First-principles data

Ti₂VSi₆ (space group #21) was studied in SevenNet-0 (machine-learned potential), where its formation energy per atom equals -0.56 eV atom⁻¹.
Within r²SCAN, a (100)-oriented surface of β-silver gallate (5.5-Å-thick slab) is found to have a mean distance to the closest neighbouring atom of 1.886 angstrom, a height difference between the highest and lowest nuclei in the film of 4.252 angstrom and a minimum distance between any two atoms of 1.781 angstrom.
A substitutional Sn impurity at the Zr site (next to 2 N and 2 O) in Zr₈N₃O₂ (space group #12) (on 1 of 16 sublattice sites) was studied in SevenNet-l3i5 (machine-learned potential), where its energy of substitution equals 2.13 eV.
In₂Ag₂Au₂BiSb (space group #38) was studied in GGA-PBEsol, where its DOS within ~0.4 eV of EF equals 0.383 states/eV per atom.